Calculated properties

Q: What does DFT-r2SCAN give for cubic rhenium trioxide?
A: The DOS near E_F (about ±0.4 eV) is 0.218 states/eV per atom, the arithmetic mean of the Voigt and Reuss shear moduli is 133.3 GPa, the aggregate Young's modulus Y (VRH) is 341.4 GPa, the Poisson's ratio (Hill) is 0.281, the longitudinal sound speed in the polycrystalline material is 7.746 km/s and the shear sound speed (polycrystalline) is 4.277 km/s.
As measured, it has a shear modulus of 125.76 GPa (cubic, 293 K, Hill average from single-crystal elastic constants, resonance) and a Poisson's ratio of 0.235 (cubic, 293 K, Hill average from single-crystal elastic constants, resonance).

Task: estimate the DFT-PBEsol result for WCrS6 (space group #129).
Answer: magnetic moment per atom 0.0 μ_B/atom